First-principles data

According to harmonic transition-state theory on RPBE//rev-vdW-DF2, the reaction MoCp2* + O* → Mo(Cp)* + cyclo[CH(O)CHCHCHCH]* on Mo(321) (remark: the barrier may be far too high, as the path may not begin at the reactant's lowest pose; only an estimate, as no saddle converged) has a log10 of the forward rate constant in site⁻¹ s⁻¹ at 200 °C and unit coverages of -15.9, a log10 of the forward rate constant in site⁻¹ s⁻¹ at 300 °C and unit coverages of -10.7, a log10 of the forward rate constant in site⁻¹ s⁻¹ at 400 °C and unit coverages of -7.0 and a log10(k<sub>rev</sub>/s⁻¹) at 300 °C, per site at unit coverages of 2.2.
At the harmonic transition-state theory on optB88-vdW//rev-vdW-DF2 level, the reaction HCOO* → HCO* + O* on Ru(10-11) (remark: the same calculation in rev-vdW-DF2 missed its lab check on barriers) shows a decadic logarithm of the forward rate coefficient in s⁻¹ at 200 °C of 4.3, a decadic logarithm of the forward rate coefficient in s⁻¹ at 300 °C of 5.7, a decadic logarithm of the forward rate coefficient in s⁻¹ at 400 °C of 6.7 and a log10(k<sub>rev</sub>/s⁻¹) at 300 °C, per site at unit coverages of 0.8.